{"compound": "HfMo2O8", "space_group": "C2/m", "method": "G0W0 with spin-orbit coupling", "computed band-gap energy [eV]": 5.05}
{"compound": "Cu2InAlSe4", "space_group": "I-4", "system": "(101) surface", "method": "r2SCAN+rVV10", "specific surface energy [J/m^2]": 0.57}